r2SCAN+rVV10 gives wurtzite Al0.75Sc0.25N alloyed with In at 2.08% of the cation sites (fully relaxed, one Al35Sc12InN48 SQS, uniform switching through the layered hexagonal (P6_3/mmc) structure) (remark: not checked against measurements) a polarization switching barrier of 128.6 meV per formula unit, an energy of the polarization-reversed state with respect to the starting state, for a fixed dopant arrangement of 7.3 meV per formula unit and a P_sp (half the switching charge along c) of 117.6 μC cm⁻².